Calculated properties

Task: estimate the r²SCAN result for RbYBiH (R3m).
Answer: bulk modulus K 17 GPa

Task: estimate the PET-OMat-S (machine-learned potential) result for FeGa (Pm-3m).
Answer: bulk modulus K 165 GPa

Task: estimate the PET-OMat-S (machine-learned potential) result for ordered Cd0.25Mg0.5Zn0.25Te (Pmm2, No. 25).
Answer: bulk modulus K 36 GPa

Task: estimate the HSE06 result for BiTlSeTe (P-6m2, No. 187).
Answer: bulk modulus K 35 GPa